Calculations on the InLaY$_{2}$(100) surface in #119 (film thickness 4.8 Å) with HSE yield a calculated band gap of 0.00 eV.
With GGA-PBEsol, we obtain for the Ag$_{2}$Au$_{6}$Ge(010) surface in #65 (film thickness 14.1 Å) a calculated band gap of 0.00 eV.
Calculations on the HgIn$_{6}$Te$_{4}$(110) surface in #2 (film thickness 4.0 Å) with HSE12 yield a calculated band gap of 0.99 eV.
With r²SCAN, we obtain for the (010) surface of RuIrO4 in Cmmm (6.3 Å film) a calculated band gap of 0.00 eV.
With HSE, we obtain for Ba$_{4}$Bi$_{3}$SbZn$_{2}$ in #8 a calculated band gap of 0.40 eV.
Calculations on AuPd$_{4}$W in #47 with r²SCAN yield a calculated band gap of 0.00 eV.
Calculations on the Au$_{2}$Ca$_{2}$La(101) surface in #127 (film thickness 7.6 Å) with HISS yield a calculated band gap of 0.00 eV.
With sX-LDA, we obtain for lead zirconium oxide in #14 a calculated band gap of 3.67 eV.
Calculations on the CN$_{3}$Zr$_{4}$(10$\bar{1}$0) surface in #164 (film thickness 13.8 Å) with HSE12 yield a calculated band gap of 0.00 eV.
Calculations on the (110) surface of VNiGe in P21/m (11.3 Å film) with LDA yield a calculated band gap of 0.00 eV.
With HSE12s, we obtain for CoGaY in #189 a calculated band gap of 0.00 eV.
Calculations on the BaGa$_{2}$Ir(11$\bar{2}$0) surface in #166 (film thickness 8.6 Å) with HSE yield a calculated band gap of 0.00 eV.
With HISS, we obtain for the Ag$_{5}$Al(010) surface in #65 (film thickness 18.1 Å) a calculated band gap of 0.00 eV.
Calculations on Br$_{4}$Cl$_{2}$Rb$_{2}$Tc in #139 with optB86b-vdW yield a calculated band gap of 0.00 eV.
With HSE, we obtain for the MgPb$_{3}$S$_{4}$(11$\bar{2}$0) surface in #166 (film thickness 8.1 Å) a calculated band gap of 2.45 eV.
Calculations on the NiSc$_{3}$Zn$_{2}$(110) surface in #123 (film thickness 4.6 Å) with HSE yield a calculated band gap of 0.00 eV.